Computed values

We ran MACE-MPA-0 (machine-learned potential) on orthorhombic Ti2Mo3Si3 (space group Ibam, no. 72) and found that its bulk modulus B is 224 GPa.
When triclinic Cd3HgMg2O6 (space group P1, no. 1) is calculated with r2SCAN, the volume per atom is 14.9 A^3/atom.